DFT results

Calculations on Cs₂NaTiF₆ (space group Fm3̄m, no. 225) with DFT-HSE06 yield a net magnetic moment μ of 0.10 μB per atom.
Calculations on Si substituting for Al (next to 4 P) in Al4P3As (space group P-4m2) (1 in 16) with MACE-MPA-0 (machine-learned potential) yield a ΔE_sub of 1.32 eV.
With DFT-HSE06, we obtain for TiPtO₄ (space group I4₁md, no. 109) a hole effective mass (harmonic mean over directions) of 1.449 m0.
With optB88-vdW, we obtain for an I dopant on a Se site (site 1 of 3) in Pt₅S₅Se₃Te₂ (space group P3m1, no. 156) (1 out of 9) a density of states within about 0.4 eV of the Fermi energy of 0.329 states/eV per atom.
Calculations on LaCuSTe (space group P2₁/c, no. 14) with vdW-DF3-opt1 yield a formation energy from the elements of -1.38 eV/atom.
Calculations on wolframite indium tantalate with DD-PBE0 yield a computed width of the largest electronic gap close to E_F of 5.832 eV and a computed E_LUMO − E_HOMO of 5.832 eV.
Calculations on Au₂Ag₇Ga₂(0 1 0) surface (space group C2/m, no. 12) (film thickness 4.0 Å) with PET-MAD-S 1.6 (machine-learned potential) yield an E_surf of 1.05 J/m².
With OFR2, we obtain for an Ir dopant on a Ge site in D019 Mn₃Ge (1 out of 6) a density of states within about 0.4 eV of the Fermi energy of 1.058 states/eV per atom, a spin polarization ratio near the Fermi energy of -7.62 %, a total magnetization of the cell of 56.55 μ_B and a largest on-site spin moment of 3.267 μ_B.
Calculations on LuSn₂(0 0 1) surface (space group Cmcm, no. 63) (film thickness 6.4 Å) with r2SCAN+SOC yield a density of states within about 0.2 eV of the Fermi energy of 0.690 states/eV per atom.
With DFT-HSE06, we obtain for Pb substituting for Cd in chalcopyrite CdSiAs2 (space group I-42d) (1 in 8) a computed E_LUMO − E_HOMO of 0.000 eV.
Calculations on iron trigallide (FeGa₃) (space group P4₂/mnm, no. 136) with PBEsol+DMFT yield a largest screened d-shell local moment in the paramagnetic phase of 0.000 μ_B and a highest instantaneous on-site magnetic moment of the d electrons of 1.639 μ_B.
With DFT-HSE06, we obtain for Sc₅Bi₄Se(0 0 1) surface (space group I4/mmm, no. 139) (film thickness 14.6 Å) (remark: doubtful) an E_vac − E_F of 3.83 eV.